Simulation summary

Mg2ZnAl (P4mm) was studied in SOGGA, where its atomic volume equals 18.3 Å3/atom.
Within M06-SX, Ag$_{2}$HgSiSe$_{2}$Te$_{2}$ (Pm) (-3.6% uniaxial strain along [001]) is found to have a calculated E$_{g}$^dir of 0.681 eV.
Mg3WN4 (C2/m) was studied in DFT (PBEsol), where its calculated bandgap energy equals 1.71 eV.
V2Ru3Ir3 (R-3m) (+5.4% shear strain between [0001] and [11-20]) was studied in r2SCAN+SOC, where its electronic DOS in a window of about ±0.2 eV centered on the Fermi energy equals 0.753 states/eV per atom, its strain energy E$_{s}$ equals 19.74 meV/atom and its shear stress equals 8.689 GPa.
Within EV93, C$_{4}$H$_{4}$O$_{2}$ (P2$_{1}$) (+3% biaxial strain in the (001) plane, other dimensions held) is found to have a calculated E$_{g}$^dir of 3.815 eV.
Fe$_{6}$AlGe (P$\bar{6}$m2) (spins ferromagnetic) was studied in optPBE-vdW, where its electronic DOS in a window of about ±0.2 eV centered on the Fermi energy equals 0.635 states/eV per atom, its DOS spin polarization near E$_{F}$ equals -32.82 % and its maximum local spin moment equals 2.164 μB.
ZrRh$_{2}$Ga (Fm$\bar{3}$m) was studied in PBEsol+SOC, where its electronic DOS in a window of about ±0.2 eV centered on the Fermi energy equals 0.811 states/eV per atom.
Within HSEsol, Pd3Sb2 (Ibam) is found to have a calculated bandgap energy of 0.00 eV.